reaction RhBr4(g) + e⁻ → RhBr3(g) + Br⁻(g) | ωB97M-V//ωB97X-D3(BJ) (remark: not checked against measurements; a ground state's spin is unsure) | thermochemical threshold Eth(0 K): -1.85 eV
the gas-phase dissociative electron attachment e⁻ + ClOF → ClF + O⁻ | PBE0-D3(BJ)//ωB97X-D3(BJ) (remark: not checked against measurements) | thermochemical threshold Eth(0 K): 0.42 eV
e + FeBr → Fe+ + Br- + e (ion-pair production, gas phase) | CCSD(T)//ωB97X-D3(BJ) (remark: not checked against measurements; a ground state's spin is unsure) | thermochemical threshold Eth(0 K): 7.44 eV
gas-phase dipolar dissociation e⁻ + NbF5(OH2) → NbF5⁻ + H2O⁺ + e⁻ | ωB97M-V//ωB97X-D3(BJ) (remark: not checked against measurements) | thermochemical threshold Eth(0 K): 11.32 eV
reaction InF3(CO)(g) + e⁻ → InF2(CO)(g) + F⁻(g) | r2SCAN-D4//ωB97X-D3(BJ) (remark: not checked against measurements) | thermochemical threshold Eth(0 K): 1.25 eV
dissociative electron capture by gaseous YOCl to give YCl⁻ and atomic oxygen | ωB97M-V//ωB97X-D3(BJ) (remark: not checked against measurements) | thermochemical threshold Eth(0 K): 5.98 eV
gas-phase dissociative ionization e⁻ + TiCl3(NHtBu) → TiCl3 + NHtBu⁺ (rearranged) + 2 e⁻ | PBE0-D3(BJ)//ωB97X-D3(BJ) (remark: not checked against measurements) | thermochemical threshold Eth(0 K): 8.19 eV
the gas-phase dissociative electron attachment e⁻ + TiCl4(PH3) → TiCl4⁻ + PH3 | B2GP-PLYP-D3(BJ)//ωB97X-D3(BJ) (remark: not checked against measurements) | thermochemical threshold Eth(0 K): -2.39 eV